additional N atom in a-TaC, in one cell, at the highest saddle of the easiest endless path, with nearby atoms C 1.46, Ta 1.93, Ta 1.96, Ta 2.46 Å away, without zero-point energy
functional: r2SCAN
remark: not checked against measurements; for H in metallic glasses such barriers are mostly above the measured ones; a learned potential made the glass
energy barrier to permeation per permeating atom measured from gas-phase N2: 2.02 eV

additional O atom in a-Cu50Zr50, in one cell, at the highest saddle of the easiest endless path, with nearby atoms Zr 1.98, Zr 2.03, Zr 2.05 Å away, without zero-point energy
functional: RPBE on rescaled r2SCAN geometries
remark: not checked against measurements; for H in metallic glasses such barriers are mostly above the measured ones; a learned potential made the glass
Ea per atom for permeation from triplet O2(g): -3.27 eV

additional Cl atom in a-Ta4N, mean over cells, without zero-point energy
functional: RPBE on rescaled r2SCAN geometries
remark: not checked against measurements; for H in metallic glasses such barriers are mostly above the measured ones; a learned potential made the glass
energy barrier to permeation per permeating atom measured from gas-phase Cl2: 2.82 eV

additional F atom in a-W4N, in one cell, at the highest saddle of the easiest endless path, with nearby atoms W 2.03, W 2.05, W 2.38 Å away, without zero-point energy
functional: PBEsol on rescaled r2SCAN geometries
remark: not checked against measurements; for H in metallic glasses such barriers are mostly above the measured ones; a learned potential made the glass
energy barrier to permeation per permeating atom measured from gas-phase F2: 0.48 eV

an extra F atom in amorphous TaC, in one cell, at the highest saddle of the easiest endless path, with nearby atoms Ta 2.13, Ta 2.16, C 2.27, Ta 2.27, C 2.32, Ta 2.34, Ta 2.67 Å away, without zero-point energy
functional: RPBE on rescaled r2SCAN geometries
remark: not checked against measurements; for H in metallic glasses such barriers are mostly above the measured ones; a learned potential made the glass
energy barrier to permeation per permeating atom measured from gas-phase F2: -0.31 eV

additional B atom in a-Ti37Al27C36, in one cell, at the highest saddle of the easiest endless path, with nearby atoms Al 2.15, Ti 2.21, Al 2.28, Ti 2.29 Å away, without zero-point energy
functional: r2SCAN
remark: not checked against measurements; for H in metallic glasses such barriers are mostly above the measured ones; a learned potential made the glass
activation energy for B permeation per atom, with respect to α-rhombohedral B: 1.16 eV
activation energy for diffusion: 2.18 eV

additional Br atom in a-Ta36Si14N50, in one cell, at the highest saddle of the easiest endless path, with nearby atoms Si 2.23, Si 2.27, Ta 2.72, Ta 2.88, Ta 3.35, Ta 3.38, Ta 3.40 Å away, without zero-point energy
functional: PBEsol on rescaled r2SCAN geometries
remark: not checked against measurements; one hop may have a higher saddle; an unconverged hop may be higher; for H in metallic glasses such barriers are mostly above the measured ones; a learned potential made the glass
energy barrier to permeation per permeating atom measured from gas-phase Br2: 2.97 eV

additional H atom in a-W4N, in one cell, at the highest saddle of the easiest endless path, with nearby atoms W 1.76, W 1.77, W 1.79 Å away, without zero-point energy
functional: PBEsol on rescaled r2SCAN geometries
remark: not checked against measurements; for H in metallic glasses such barriers are mostly above the measured ones; a learned potential made the glass
energy barrier to permeation per permeating atom measured from gas-phase H2: 0.69 eV
activation energy for diffusion: 1.07 eV

additional Cl atom in a-Ta50Si20N30, in one cell, at the highest saddle of the easiest endless path, with nearby atoms Si 2.26, Ta 2.39, Ta 2.45, Si 2.46, Ta 2.47, Ta 2.65 Å away, without zero-point energy
functional: r2SCAN
remark: not checked against measurements; a lower path may have been missed; for H in metallic glasses such barriers are mostly above the measured ones; a learned potential made the glass
energy barrier to permeation per permeating atom measured from gas-phase Cl2: 4.76 eV